Relaxed structures from a DFT study of the reaction O-H* + AlMe3 → O-AlMe2* + CH4 (first ligand exchange) on α-cristobalite SiO2(101) with 2.4 OSiMe3 and 2.4 OH per nm²

They can include metastable forms, forms that only their symmetry keeps from distorting, and reference structures, such as a clean host or a free molecule. Many lattices were held, and may come from another functional. Learned potentials proposed many of the starting structures, and made any amorphous part.

A slab (12 C, 48 H, 64 O and 36 Si atoms), relaxed in r2SCAN+rVV10 with the first 40 atoms held:
160
Lattice="12.8567 0 0 -2.0524 12.6918 0 0 0 25" pbc="T T F"
H 7.08 2.814 6
H 3.353 5.987 6
H -0.375 9.16 6
H 8.755 12.333 6
H 1.73 0.184 6.474
H 10.859 3.357 6.474
H 7.132 6.53 6.474
H 3.405 9.703 6.474
O 5.86 1.102 7.332
O 2.133 4.275 7.332
O 11.262 7.448 7.332
O 7.535 10.621 7.332
Si 6.589 2.542 7.355
Si 2.862 5.715 7.355
Si -0.866 8.888 7.355
Si 8.264 12.061 7.355
Si 2.254 0.294 7.843
O 9.266 0.518 7.774
Si 11.383 3.467 7.843
O 5.539 3.691 7.774
Si 7.656 6.64 7.843
O 1.812 6.864 7.774
Si 3.929 9.813 7.843
O 10.942 10.037 7.774
O 0 2.816 7.898
O 9.129 5.989 7.898
O 5.402 9.162 7.898
O 1.675 12.335 7.898
Si 5.232 0.017 8.345
O 2.383 1.84 8.29
Si 1.505 3.19 8.345
O 11.512 5.013 8.29
Si 10.634 6.363 8.345
O 7.785 8.186 8.29
Si 6.907 9.536 8.345
O 4.058 11.358 8.29
O 7.806 2.577 8.414
O 4.078 5.75 8.414
O 0.351 8.923 8.414
O 9.48 12.096 8.414
Si 9.104 1.722 8.837
Si 5.377 4.892 8.847
Si 1.649 8.07 8.839
O 10.411 2.671 8.868
O 6.682 5.845 8.869
O 2.959 9.016 8.868
Si 10.778 11.235 8.855
O -0.773 12.191 8.868
O 5.283 0.634 9.838
O 10.677 6.998 9.83
O 6.941 10.15 9.846
O 1.516 3.801 9.853
O 8.882 1.123 10.313
O 5.176 4.295 10.332
O 1.425 7.485 10.322
O 10.587 10.64 10.345
O 9.626 5.056 11.226
O 2.132 11.391 11.228
Si 4.846 0.173 11.32
O 0.496 1.879 11.302
Si 10.26 6.542 11.32
O 5.898 8.207 11.253
Si 6.519 9.697 11.338
Si 1.129 3.364 11.363
O 3.642 6.935 11.644
O 11.099 0.577 11.655
O 7.38 3.768 11.714
Si 9.598 1.154 11.756
Si 5.865 4.316 11.794
Si 2.145 7.52 11.763
O -0.104 10.094 11.782
Si -1.614 10.666 11.827
O 3.734 1.193 11.892
O 9.148 7.552 11.908
O 5.4 10.7 11.938
O 0.029 4.36 12.014
O 6.119 0.217 12.309
Si 12.554 0.878 12.297
O 9.675 2.661 12.349
O 2.431 3.42 12.319
Si 8.873 4.061 12.262
O 11.552 6.593 12.282
Si 5.107 7.219 12.265
O 7.784 9.752 12.334
Si 1.396 10.416 12.299
O 5.906 5.822 12.398
O 2.212 9.02 12.374
O -1.55 12.176 12.41
O 8.733 0.219 12.734
Si 3.65 2.496 12.846
O 5.016 3.359 12.772
O 1.301 6.576 12.752
O 10.356 9.741 12.808
Si 5.322 12.042 12.844
Si -0.071 5.732 12.872
Si 9.01 8.848 12.876
O 12.456 1.482 13.8
O 8.892 4.672 13.764
O 5.029 7.836 13.764
O 1.44 11.059 13.788
H 12.067 2.356 13.912
H 8.465 5.522 13.916
H 4.663 8.72 13.873
H 1.097 11.952 13.911
H 0.02 8.518 14.332
O 3.408 1.991 14.353
O -0.294 5.439 14.439
O 8.732 8.338 14.366
O 5.145 11.659 14.395
H 7.745 2.09 14.645
H 11.213 8.243 14.848
H 6.035 1.734 14.918
H 3.937 4.976 15.096
C -0.603 8.193 15.171
H 9.91 0.14 15.305
C 7.033 1.657 15.357
H 0.973 3.67 15.388
H 2.342 6.858 15.383
H 6.388 9.849 15.411
H 5.305 3.992 15.621
H 7.033 6.004 15.592
Si -0.086 6.496 15.724
Si 3.225 2.708 15.849
C 4.267 4.253 15.847
Si 5.441 12.588 15.755
Si 8.16 8.172 15.913
H -0.462 8.927 15.971
H 0.882 2.044 16.072
C 1.415 2.999 16.128
H 8.716 5.716 16.081
H 5.705 8.364 16.069
C 6.543 9.059 16.149
C 7.851 6.364 16.228
C 1.701 6.592 16.229
C 7.256 12.554 16.177
H 7.062 2.285 16.254
H 7.602 11.582 16.532
H 2.072 5.662 16.66
H 4.251 4.757 16.818
H 9.706 9.892 16.787
H 3.346 11.79 16.772
H 10.686 5.791 16.875
H 3.342 0.545 17.046
H 9.517 0.597 16.963
H 1.812 7.377 16.985
H 4.895 1.388 17.141
H 1.242 3.424 17.122
C 11.75 5.814 17.12
H 10.336 8.28 17.131
C 9.424 8.876 17.083
H 6.514 9.516 17.142
C 4.391 11.835 17.089
C 3.814 1.526 17.154
H 12.059 4.79 17.349
H 7.517 6.236 17.264
H 4.715 10.813 17.295
H -0.983 6.412 18.028
H 4.437 12.4 18.025
H 3.54 1.914 18.141
H 9.004 8.928 18.093

A slab (1 Al, 14 C, 53 H, 64 O and 36 Si atoms), relaxed in r2SCAN+rVV10 with the first 40 atoms held:
168
Lattice="12.8567 0 0 -2.0524 12.6918 0 0 0 25" pbc="T T F"
H 7.08 2.814 6
H 3.353 5.987 6
H -0.375 9.16 6
H 8.755 12.333 6
H 1.73 0.184 6.474
H 10.859 3.357 6.474
H 7.132 6.53 6.474
H 3.405 9.703 6.474
O 5.86 1.102 7.332
O 2.133 4.275 7.332
O 11.262 7.448 7.332
O 7.535 10.621 7.332
Si 6.589 2.542 7.355
Si 2.862 5.715 7.355
Si -0.866 8.888 7.355
Si 8.264 12.061 7.355
Si 2.254 0.295 7.843
O 9.267 0.518 7.774
Si 11.383 3.467 7.843
O 5.539 3.691 7.774
Si 7.656 6.64 7.843
O 1.812 6.864 7.774
Si 3.929 9.813 7.843
O 10.941 10.037 7.774
O 0 2.816 7.898
O 9.129 5.989 7.898
O 5.402 9.162 7.898
O 1.675 12.335 7.898
Si 5.232 0.017 8.345
O 2.383 1.84 8.29
Si 1.505 3.19 8.345
O 11.512 5.013 8.29
Si 10.634 6.363 8.345
O 7.785 8.186 8.29
Si 6.907 9.536 8.345
O 4.058 11.358 8.29
O 7.806 2.577 8.414
O 4.078 5.75 8.414
O 0.351 8.923 8.414
O 9.481 12.096 8.414
Si 9.104 1.72 8.839
Si 5.376 4.893 8.843
Si 1.649 8.07 8.836
O 10.409 2.673 8.867
O 6.683 5.844 8.868
O 2.959 9.016 8.867
Si 10.778 11.235 8.853
O -0.772 12.189 8.867
O 5.273 0.642 9.836
O 10.68 6.991 9.836
O 6.961 10.148 9.844
O 1.512 3.799 9.855
O 8.896 1.107 10.313
O 5.163 4.297 10.327
O 1.422 7.489 10.319
O 10.582 10.624 10.336
O 9.681 5.032 11.241
O 5.937 8.174 11.221
O 2.131 11.384 11.203
Si 4.85 0.16 11.316
O 0.52 1.878 11.319
Si 10.292 6.528 11.334
Si 6.541 9.669 11.327
Si 1.143 3.365 11.375
O 7.398 3.79 11.648
O 3.659 6.944 11.601
O 11.116 0.573 11.674
Si 2.163 7.526 11.748
Si 9.609 1.131 11.761
Si 5.881 4.312 11.773
O -0.102 10.07 11.757
Si -1.608 10.659 11.811
O 3.745 1.165 11.929
O 9.172 7.522 11.944
O 5.402 10.656 11.915
O 0.07 4.377 12.043
Si 5.119 7.212 12.236
O 6.14 0.19 12.286
Si 12.574 0.885 12.322
O 2.469 3.422 12.304
Si 8.879 4.048 12.25
O 11.585 6.596 12.294
O 7.792 9.721 12.341
Si 1.395 10.409 12.273
O 9.633 2.629 12.369
O 5.9 5.808 12.4
O 2.232 9.026 12.361
O -1.523 12.17 12.379
O 8.751 0.163 12.726
Si 3.679 2.498 12.84
O 5.062 3.329 12.753
O 1.339 6.588 12.753
O 10.362 9.742 12.804
Si 5.33 11.997 12.819
Si -0.034 5.746 12.896
Si 9.028 8.834 12.89
O 8.843 4.665 13.749
O 5.028 7.851 13.725
O 12.454 1.532 13.769
H 4.66 8.736 13.82
O 1.419 11.069 13.759
H 8.472 5.546 13.863
H 1.001 11.931 13.864
H -0.025 8.622 14.232
O 3.443 2.047 14.372
O 8.76 8.356 14.396
O 5.123 11.588 14.362
O -0.228 5.523 14.484
H 7.786 1.977 14.608
H 6.075 1.686 14.925
H 11.226 8.294 14.874
H 4.076 5.076 14.991
C -0.569 8.301 15.124
H 2.439 7.069 15.184
H 7.8 12.507 15.214
C 7.079 1.578 15.344
H 1.03 3.582 15.32
Al 12.087 1.477 15.44
H 5.448 4.077 15.478
H 6.332 9.69 15.476
H 7.236 5.856 15.65
H 9.845 2.641 15.736
H 11.145 3.809 15.702
C 4.425 4.362 15.743
Si 0.046 6.646 15.699
Si 5.417 12.49 15.733
Si 3.37 2.833 15.834
H 10.319 11.695 15.836
Si 8.206 8.114 15.938
H -0.408 9.07 15.888
H 5.737 8.135 16.046
C 10.862 2.829 16.096
H 8.948 5.704 16.08
C 1.862 6.806 16.075
C 7.234 12.356 16.143
H 7.153 2.215 16.232
C 1.564 3.162 16.178
C 6.525 8.879 16.181
H -1.025 12.485 16.208
C 8.042 6.288 16.253
C 10.746 12.581 16.324
H 1.143 2.19 16.477
H 2.294 5.9 16.5
H 7.519 11.385 16.55
H 4.459 4.883 16.705
H 3.292 11.77 16.745
H 2 7.612 16.806
H 9.587 0.435 16.858
H 1.412 3.83 17.029
H 9.539 9.941 16.977
H 3.463 0.715 17.102
H 5.035 1.523 17.149
H 10.931 5.976 17.07
H 10.395 8.404 17.093
C 9.409 8.868 17.142
C 4.339 11.764 17.059
C 3.958 1.689 17.173
H 10.819 2.895 17.189
C -0.848 6.065 17.225
H 6.445 9.283 17.195
H 4.622 10.726 17.247
H 7.753 6.148 17.302
H 10.514 12.508 17.391
H -0.487 5.091 17.563
H -0.687 6.782 18.038
H 4.414 12.313 18.003
H 3.707 2.112 18.152
H 9.027 8.733 18.16

A slab (1 Al, 14 C, 53 H, 64 O and 36 Si atoms), relaxed in r2SCAN+rVV10 with the first 40 atoms held:
168
Lattice="12.8567 0 0 -2.0524 12.6918 0 0 0 25" pbc="T T F"
H 7.08 2.814 6
H 3.353 5.987 6
H -0.375 9.16 6
H 8.755 12.333 6
H 1.73 0.184 6.474
H 10.859 3.357 6.474
H 7.132 6.53 6.474
H 3.405 9.703 6.474
O 5.86 1.102 7.332
O 2.133 4.275 7.332
O 11.262 7.448 7.332
O 7.535 10.621 7.332
Si 6.589 2.542 7.355
Si 2.862 5.715 7.355
Si -0.866 8.888 7.355
Si 8.264 12.061 7.355
Si 2.254 0.295 7.843
O 9.267 0.518 7.774
Si 11.383 3.467 7.843
O 5.539 3.691 7.774
Si 7.656 6.64 7.843
O 1.812 6.864 7.774
Si 3.929 9.813 7.843
O 10.941 10.037 7.774
O 0 2.816 7.898
O 9.129 5.989 7.898
O 5.402 9.162 7.898
O 1.675 12.335 7.898
Si 5.232 0.017 8.345
O 2.383 1.84 8.29
Si 1.505 3.19 8.345
O 11.512 5.013 8.29
Si 10.634 6.363 8.345
O 7.785 8.186 8.29
Si 6.907 9.536 8.345
O 4.058 11.358 8.29
O 7.806 2.577 8.414
O 4.078 5.75 8.414
O 0.351 8.923 8.414
O 9.481 12.096 8.414
Si 9.104 1.72 8.84
Si 5.376 4.893 8.843
Si 1.648 8.07 8.836
O 10.409 2.673 8.868
O 6.683 5.844 8.868
O 2.959 9.015 8.867
Si 10.778 11.235 8.854
O -0.772 12.189 8.867
O 5.273 0.641 9.837
O 10.681 6.99 9.836
O 6.959 10.151 9.843
O 1.515 3.799 9.855
O 8.894 1.108 10.314
O 5.165 4.297 10.326
O 1.418 7.488 10.319
O 10.584 10.626 10.337
O 9.674 5.038 11.248
O 5.931 8.179 11.221
O 2.128 11.385 11.206
Si 4.848 0.162 11.317
O 0.512 1.882 11.313
Si 10.289 6.533 11.334
Si 6.536 9.674 11.326
Si 1.139 3.366 11.373
O 3.655 6.941 11.598
O 11.112 0.571 11.676
O 7.397 3.79 11.656
Si 2.16 7.525 11.747
Si 9.606 1.133 11.762
Si 5.881 4.315 11.773
O -0.104 10.072 11.767
Si -1.609 10.664 11.814
O 3.742 1.167 11.928
O 9.171 7.534 11.936
O 5.397 10.662 11.912
O 0.066 4.381 12.037
Si 5.114 7.214 12.234
O 6.135 0.193 12.29
Si 12.571 0.89 12.319
O 2.46 3.418 12.311
Si 8.878 4.05 12.257
O 11.58 6.6 12.297
O 7.787 9.73 12.338
Si 1.395 10.409 12.277
O 9.635 2.632 12.367
O 5.899 5.813 12.398
O 2.232 9.026 12.36
O -1.524 12.176 12.379
O 8.746 0.169 12.729
Si 3.677 2.499 12.841
O 5.057 3.335 12.751
O 1.335 6.59 12.754
O 10.357 9.751 12.808
Si 5.326 12.001 12.82
Si -0.038 5.747 12.895
Si 9.023 8.841 12.886
O 5.018 7.852 13.722
O 12.451 1.545 13.763
O 8.844 4.662 13.758
H 4.643 8.736 13.815
O 1.428 11.064 13.764
H 8.472 5.541 13.877
H 1.021 11.931 13.873
H -0.017 8.622 14.232
O 3.451 2.047 14.375
O 8.748 8.355 14.387
O 5.122 11.588 14.363
O -0.23 5.52 14.483
H 7.825 1.965 14.617
H 6.108 1.702 14.925
H 4.056 5.09 14.945
H 11.226 8.293 14.855
C -0.572 8.3 15.118
H 2.438 7.051 15.202
C 7.109 1.577 15.349
H 1.028 3.571 15.298
H 7.813 12.45 15.255
Al 12.115 1.461 15.44
H 5.438 4.113 15.451
H 6.302 9.679 15.485
C 4.412 4.393 15.71
H 7.258 5.859 15.696
Si 0.036 6.644 15.698
H 10.427 11.673 15.727
Si 5.417 12.482 15.738
H 9.869 2.604 15.79
Si 3.374 2.854 15.826
H 11.165 3.777 15.777
Si 8.205 8.131 15.936
H -0.42 9.067 15.884
H 5.739 8.103 16.028
C 10.889 2.785 16.146
H 8.983 5.732 16.078
C 1.849 6.803 16.09
H 7.188 2.213 16.238
C 1.562 3.16 16.16
C 6.509 8.862 16.179
C 7.225 12.316 16.172
H -0.957 12.502 16.168
C 8.074 6.306 16.274
C 10.808 12.549 16.268
H 1.158 2.177 16.449
H 2.271 5.901 16.535
H 7.482 11.341 16.589
H 4.439 4.932 16.662
H 3.269 11.804 16.733
H 1.98 7.619 16.81
H 9.581 0.391 16.891
H 9.561 9.986 16.886
H 1.386 3.82 17.013
H 5.051 1.563 17.144
H 10.914 5.969 17.057
H 10.381 8.441 17.109
C 9.404 8.928 17.115
C 4.315 11.768 17.05
H 3.469 0.774 17.158
C 3.977 1.743 17.185
H 10.857 2.82 17.241
C -0.868 6.067 17.22
H 6.417 9.248 17.198
H 4.572 10.72 17.225
H 7.818 6.167 17.331
H 10.564 12.415 17.326
H -0.502 5.098 17.568
H -0.716 6.791 18.028
H 4.401 12.302 18.001
H 9.006 8.865 18.134
H 3.752 2.201 18.154

A slab (1 Al, 14 C, 53 H, 64 O and 36 Si atoms), relaxed in r2SCAN+rVV10 with the first 40 atoms held:
168
Lattice="12.8567 0 0 -2.0524 12.6918 0 0 0 25" pbc="T T F"
H 7.08 2.814 6
H 3.353 5.987 6
H -0.375 9.16 6
H 8.755 12.333 6
H 1.73 0.184 6.474
H 10.859 3.357 6.474
H 7.132 6.53 6.474
H 3.405 9.703 6.474
O 5.86 1.102 7.332
O 2.133 4.275 7.332
O 11.262 7.448 7.332
O 7.535 10.621 7.332
Si 6.589 2.542 7.355
Si 2.862 5.715 7.355
Si -0.866 8.888 7.355
Si 8.264 12.061 7.355
Si 2.254 0.295 7.843
O 9.267 0.518 7.774
Si 11.383 3.467 7.843
O 5.539 3.691 7.774
Si 7.656 6.64 7.843
O 1.812 6.864 7.774
Si 3.929 9.813 7.843
O 10.941 10.037 7.774
O 0 2.816 7.898
O 9.129 5.989 7.898
O 5.402 9.162 7.898
O 1.675 12.335 7.898
Si 5.232 0.017 8.345
O 2.383 1.84 8.29
Si 1.505 3.19 8.345
O 11.512 5.013 8.29
Si 10.634 6.363 8.345
O 7.785 8.186 8.29
Si 6.907 9.536 8.345
O 4.058 11.358 8.29
O 7.806 2.577 8.414
O 4.078 5.75 8.414
O 0.351 8.923 8.414
O 9.481 12.096 8.414
Si 9.104 1.72 8.837
Si 5.378 4.892 8.847
Si 1.648 8.071 8.836
O 10.409 2.673 8.869
O 6.682 5.846 8.867
O 2.959 9.016 8.868
Si 10.778 11.235 8.852
O -0.772 12.19 8.867
O 5.271 0.645 9.834
O 1.517 3.813 9.85
O 10.668 6.99 9.836
O 6.963 10.152 9.842
O 8.891 1.091 10.304
O 5.189 4.292 10.333
O 1.409 7.495 10.32
O 10.585 10.625 10.334
O 5.905 8.212 11.238
O 2.111 11.406 11.214
Si 4.832 0.183 11.315
O 0.464 1.91 11.273
O 9.612 5.088 11.268
Si 10.252 6.573 11.341
Si 6.524 9.702 11.327
Si 1.108 3.386 11.36
O 3.637 6.951 11.603
O 11.103 0.536 11.684
Si 9.607 1.129 11.748
O 7.383 3.79 11.748
Si 5.869 4.335 11.8
Si 2.145 7.539 11.751
O -0.111 10.071 11.775
Si -1.609 10.681 11.81
O 3.723 1.198 11.907
O 9.165 7.615 11.919
O 5.386 10.713 11.879
O 0.037 4.41 12.01
Si 5.094 7.236 12.244
O 6.112 0.227 12.297
Si 12.568 0.895 12.29
O 9.679 2.644 12.307
O 2.411 3.423 12.324
Si 8.887 4.053 12.278
O 11.55 6.626 12.299
Si 1.385 10.422 12.282
O -1.49 12.205 12.339
O 5.877 5.837 12.398
O 2.227 9.041 12.36
O 7.76 9.775 12.357
O 8.722 0.215 12.743
Si 3.643 2.515 12.837
O 5.009 3.371 12.768
O 1.308 6.613 12.76
O 10.338 9.817 12.823
Si 5.308 12.032 12.81
Si -0.067 5.77 12.88
Si 9.008 8.895 12.9
O 12.467 1.551 13.737
O 4.978 7.871 13.733
O 8.883 4.688 13.768
H 4.603 8.754 13.823
O 1.417 11.077 13.771
H 1.022 11.95 13.873
H -0.033 8.624 14.259
O 5.096 11.593 14.345
O 3.415 2.037 14.366
O 8.757 8.445 14.412
H 9.355 4.217 14.463
O -0.271 5.513 14.465
H 7.648 1.951 14.578
H 5.951 1.673 14.948
H 11.198 8.299 14.857
H 3.987 5.069 15.011
C -0.603 8.292 15.132
H 0.958 3.499 15.239
H 2.4 7.01 15.246
C 6.964 1.567 15.344
H 7.716 12.504 15.322
Al 12.074 1.491 15.397
H 11.069 3.796 15.522
H 5.361 4.1 15.543
H 7.317 5.87 15.459
H 6.296 9.715 15.468
H 9.794 2.545 15.556
Si -0.014 6.625 15.696
Si 5.313 12.48 15.737
Si 3.296 2.814 15.828
C 4.324 4.361 15.775
H 10.176 11.703 15.786
Si 8.17 8.135 15.927
H -0.453 9.044 15.914
C 10.776 2.832 15.953
H 5.703 8.157 16.033
C 1.468 3.099 16.121
H 8.943 5.768 16.136
C 1.792 6.761 16.12
H 7.062 2.215 16.222
C 7.996 6.306 16.197
C 6.489 8.902 16.171
H -1.143 12.42 16.203
C 7.111 12.374 16.227
C 10.631 12.563 16.294
H 1.084 2.107 16.409
H 2.197 5.851 16.564
H 3.153 11.73 16.647
H 4.317 4.885 16.736
H 7.384 11.414 16.668
H 1.92 7.569 16.85
H 9.433 0.471 16.936
H 10.658 2.965 17.032
H 1.262 3.763 16.963
H 10.84 5.955 17.029
C 4.187 11.719 17.001
H 3.372 0.701 17.11
H 10.345 8.412 17.119
H 9.466 9.939 17.053
H 4.939 1.514 17.182
C 3.862 1.677 17.182
C -0.94 6.023 17.196
H 7.573 6.139 17.195
C 9.351 8.858 17.175
H 6.408 9.303 17.187
H 4.47 10.676 17.167
H 10.369 12.49 17.354
H -0.593 5.037 17.516
H -0.778 6.718 18.028
H 4.225 12.239 17.963
H 3.59 2.106 18.153
H 8.962 8.678 18.184

A slab (1 Al, 14 C, 53 H, 64 O and 36 Si atoms), relaxed in r2SCAN+rVV10 with the first 40 atoms held:
168
Lattice="12.8567 0 0 -2.0524 12.6918 0 0 0 25" pbc="T T F"
H 7.08 2.814 6
H 3.353 5.987 6
H -0.375 9.16 6
H 8.755 12.333 6
H 1.73 0.184 6.474
H 10.859 3.357 6.474
H 7.132 6.53 6.474
H 3.405 9.703 6.474
O 5.86 1.102 7.332
O 2.133 4.275 7.332
O 11.262 7.448 7.332
O 7.535 10.621 7.332
Si 6.589 2.542 7.355
Si 2.862 5.715 7.355
Si -0.866 8.888 7.355
Si 8.264 12.061 7.355
Si 2.254 0.294 7.843
O 9.266 0.518 7.774
Si 11.383 3.467 7.843
O 5.539 3.691 7.774
Si 7.656 6.64 7.843
O 1.812 6.864 7.774
Si 3.929 9.813 7.843
O 10.942 10.037 7.774
O 0 2.816 7.898
O 9.129 5.989 7.898
O 5.402 9.162 7.898
O 1.675 12.335 7.898
Si 5.232 0.017 8.345
O 2.383 1.84 8.29
Si 1.505 3.19 8.345
O 11.512 5.013 8.29
Si 10.634 6.363 8.345
O 7.785 8.186 8.29
Si 6.907 9.536 8.345
O 4.058 11.358 8.29
O 7.806 2.577 8.414
O 4.078 5.75 8.414
O 0.351 8.923 8.414
O 9.48 12.096 8.414
Si 9.104 1.72 8.84
Si 5.376 4.893 8.843
Si 1.649 8.071 8.836
O 10.41 2.672 8.868
O 6.683 5.844 8.869
O 2.96 9.016 8.868
Si 10.778 11.235 8.854
O -0.772 12.189 8.868
O 5.272 0.643 9.836
O 10.68 6.99 9.837
O 6.962 10.151 9.843
O 1.513 3.8 9.856
O 8.895 1.108 10.315
O 5.161 4.298 10.327
O 1.422 7.488 10.318
O 10.585 10.625 10.337
O 9.672 5.035 11.245
O 5.931 8.179 11.218
O 2.125 11.39 11.206
Si 4.848 0.166 11.318
O 0.516 1.881 11.319
Si 10.286 6.53 11.333
Si 6.536 9.673 11.324
Si 1.139 3.367 11.375
O 7.393 3.786 11.649
O 3.657 6.942 11.607
O 11.113 0.574 11.678
Si 2.162 7.527 11.748
Si 9.607 1.134 11.763
Si 5.879 4.316 11.774
O -0.103 10.072 11.769
Si -1.609 10.662 11.814
O 3.746 1.173 11.934
O 9.167 7.53 11.938
O 5.397 10.662 11.907
O 0.066 4.38 12.041
Si 5.119 7.215 12.236
O 6.137 0.193 12.288
Si 12.572 0.888 12.323
O 2.463 3.425 12.307
Si 8.872 4.048 12.253
O 11.577 6.597 12.297
O 7.786 9.727 12.34
Si 1.396 10.411 12.277
O 9.632 2.632 12.37
O 5.905 5.813 12.397
O 2.235 9.029 12.357
O -1.524 12.173 12.38
O 8.747 0.168 12.729
Si 3.675 2.505 12.845
O 5.055 3.342 12.759
O 1.333 6.593 12.752
O 10.357 9.748 12.805
Si 5.327 11.999 12.817
Si -0.039 5.749 12.895
Si 9.023 8.839 12.886
O 5.032 7.854 13.725
O 12.455 1.538 13.769
O 8.831 4.665 13.751
H 4.658 8.737 13.823
O 1.433 11.065 13.765
H 8.447 5.54 13.867
H 1.026 11.932 13.876
H -0.038 8.616 14.209
O 3.439 2.058 14.379
O 8.752 8.356 14.389
O 5.123 11.581 14.359
O -0.23 5.526 14.483
H 7.75 1.968 14.607
H 6.043 1.671 14.939
H 11.218 8.295 14.865
H 4.086 5.082 15.02
C -0.576 8.305 15.109
H 2.436 7.068 15.176
H 7.786 12.514 15.235
C 7.052 1.567 15.35
H 1.028 3.609 15.318
Al 12.08 1.506 15.439
H 5.45 4.07 15.503
H 6.329 9.691 15.491
H 9.838 2.673 15.692
H 11.14 3.838 15.672
H 7.252 5.86 15.698
Si 0.042 6.654 15.694
Si 5.4 12.48 15.735
Si 3.36 2.839 15.843
C 4.428 4.36 15.768
H 10.385 11.729 15.798
Si 8.216 8.128 15.94
H -0.409 9.08 15.864
C 10.848 2.862 16.069
H 8.979 5.724 16.069
C 1.858 6.821 16.071
H 5.748 8.128 16.056
H 7.131 2.204 16.237
C 1.555 3.185 16.178
C 6.53 8.878 16.191
C 7.214 12.364 16.16
C 8.074 6.302 16.272
H -1.022 12.568 16.295
C 10.74 12.617 16.338
H 1.122 2.219 16.478
H 2.29 5.923 16.515
H 7.505 11.399 16.577
H 4.463 4.876 16.733
H 3.265 11.758 16.719
H 1.994 7.641 16.785
H 9.553 0.452 16.872
H 9.574 9.972 16.907
H 1.405 3.857 17.027
C 4.309 11.74 17.042
H 3.408 0.719 17.112
H 10.926 5.991 17.066
H 10.402 8.427 17.102
C 9.424 8.91 17.12
H 4.996 1.494 17.161
C 3.923 1.682 17.182
H 10.786 2.937 17.16
C -0.853 6.078 17.221
H 6.451 9.277 17.208
H 4.585 10.697 17.215
H 7.824 6.161 17.331
H 10.444 12.505 17.385
H -0.494 5.103 17.558
H -0.687 6.794 18.033
H 4.381 12.273 17.995
H 9.031 8.829 18.139
H 3.678 2.111 18.16

A slab (1 Al, 14 C, 53 H, 64 O and 36 Si atoms), relaxed in r2SCAN+rVV10 with the first 40 atoms held:
168
Lattice="12.8567 0 0 -2.0524 12.6918 0 0 0 25" pbc="T T F"
H 7.08 2.814 6
H 3.353 5.987 6
H -0.375 9.16 6
H 8.755 12.333 6
H 1.73 0.184 6.474
H 10.859 3.357 6.474
H 7.132 6.53 6.474
H 3.405 9.703 6.474
O 5.86 1.102 7.332
O 2.133 4.275 7.332
O 11.262 7.448 7.332
O 7.535 10.621 7.332
Si 6.589 2.542 7.355
Si 2.862 5.715 7.355
Si -0.866 8.888 7.355
Si 8.264 12.061 7.355
Si 2.254 0.294 7.843
O 9.266 0.518 7.774
Si 11.383 3.467 7.843
O 5.539 3.691 7.774
Si 7.656 6.64 7.843
O 1.812 6.864 7.774
Si 3.929 9.813 7.843
O 10.942 10.037 7.774
O 0 2.816 7.898
O 9.129 5.989 7.898
O 5.402 9.162 7.898
O 1.675 12.335 7.898
Si 5.232 0.017 8.345
O 2.383 1.84 8.29
Si 1.505 3.19 8.345
O 11.512 5.013 8.29
Si 10.634 6.363 8.345
O 7.785 8.186 8.29
Si 6.907 9.536 8.345
O 4.058 11.358 8.29
O 7.806 2.577 8.414
O 4.078 5.75 8.414
O 0.351 8.923 8.414
O 9.48 12.096 8.414
Si 9.104 1.72 8.84
Si 5.376 4.893 8.843
Si 1.649 8.07 8.836
O 10.409 2.673 8.868
O 6.683 5.844 8.868
O 2.959 9.016 8.868
Si 10.778 11.235 8.854
O -0.772 12.189 8.868
O 5.274 0.642 9.836
O 10.678 6.989 9.837
O 6.962 10.151 9.843
O 1.515 3.802 9.854
O 8.895 1.11 10.315
O 5.163 4.297 10.327
O 1.421 7.487 10.318
O 10.585 10.624 10.337
O 5.941 8.176 11.222
O 2.134 11.384 11.205
Si 4.853 0.161 11.317
O 0.519 1.879 11.306
O 9.678 5.035 11.252
Si 10.291 6.53 11.335
Si 6.541 9.673 11.326
Si 1.142 3.365 11.372
O 7.397 3.787 11.647
O 3.662 6.942 11.596
O 11.115 0.574 11.673
Si 2.166 7.524 11.746
Si 9.609 1.133 11.763
Si 5.882 4.313 11.772
O -0.098 10.074 11.765
Si -1.605 10.662 11.813
O 3.747 1.165 11.933
O 9.173 7.529 11.942
O 5.401 10.659 11.914
O 0.07 4.376 12.043
Si 5.121 7.213 12.233
O 6.142 0.194 12.287
Si 12.576 0.889 12.313
O 2.466 3.418 12.306
Si 8.875 4.047 12.256
O 11.587 6.6 12.292
O 7.793 9.729 12.339
Si 1.401 10.408 12.276
O 9.633 2.63 12.372
O 5.903 5.81 12.399
O 2.236 9.024 12.359
O -1.522 12.174 12.378
O 8.752 0.164 12.73
Si 3.679 2.498 12.842
O 5.06 3.332 12.753
O 1.343 6.585 12.751
O 10.364 9.747 12.806
Si 5.33 11.999 12.82
Si -0.033 5.747 12.893
Si 9.028 8.84 12.888
O 5.024 7.851 13.722
O 12.461 1.547 13.755
O 8.829 4.658 13.757
H 4.651 8.735 13.815
O 1.436 11.063 13.763
H 8.449 5.535 13.873
H 1.031 11.931 13.871
H -0.036 8.622 14.208
O 3.447 2.05 14.376
O 8.755 8.359 14.391
O 5.122 11.586 14.362
O -0.229 5.529 14.481
H 7.796 1.975 14.623
H 6.084 1.684 14.933
H 11.222 8.306 14.871
H 4.085 5.079 14.974
C -0.571 8.311 15.11
H 2.439 7.079 15.174
H 7.808 12.446 15.234
H 1.034 3.599 15.298
Al 12.113 1.477 15.429
C 7.087 1.573 15.355
H 5.454 4.081 15.473
H 6.317 9.68 15.493
H 9.862 2.627 15.724
H 11.161 3.795 15.727
C 4.431 4.371 15.733
H 7.268 5.853 15.708
Si 0.045 6.658 15.69
Si 5.417 12.482 15.738
Si 3.37 2.847 15.832
H 10.451 11.699 15.753
Si 8.216 8.129 15.94
H -0.397 9.084 15.865
H 5.749 8.106 16.036
C 10.875 2.807 16.1
H 8.998 5.732 16.069
C 1.86 6.825 16.067
H 7.158 2.205 16.247
C 1.564 3.187 16.163
C 6.522 8.862 16.186
C 7.229 12.33 16.16
H -0.942 12.553 16.178
C 8.09 6.303 16.277
C -2.033 12.587 16.28
H 1.139 2.219 16.467
H 2.293 5.925 16.506
H 7.493 11.365 16.596
H 4.463 4.901 16.69
H 3.276 11.788 16.735
H 1.992 7.64 16.787
H 9.588 0.423 16.858
H 9.568 9.984 16.898
H 1.407 3.862 17.007
H 3.423 0.751 17.142
H 10.933 6 17.074
H 10.395 8.442 17.111
C 9.416 8.924 17.12
C 4.322 11.761 17.053
H 5.016 1.518 17.152
C 3.944 1.712 17.184
H 10.818 2.854 17.193
C -0.844 6.078 17.219
H 6.431 9.249 17.206
H 4.586 10.716 17.231
H 7.846 6.162 17.337
H 10.582 12.466 17.34
H -0.487 5.098 17.544
H -0.666 6.786 18.037
H 4.403 12.298 18.003
H 9.019 8.852 18.138
H 3.717 2.163 18.157
